First-principles data

formula; symmetry; method; result
RbDy2CuSe4; Cmcm; r2SCAN+rVV10; "mean Bader effective charge QB of Rb 0.79 e; mean Bader effective charge QB of Dy 1.88 e; mean Bader effective charge QB of Cu 0.34 e; mean Bader effective charge QB of Se -1.22 e"
ZrAuGe; Pnma; r2SCAN; "mean Bader effective charge QB of Zr 1.53 e; mean Bader effective charge QB of Au -1.05 e; mean Bader effective charge QB of Ge -0.47 e"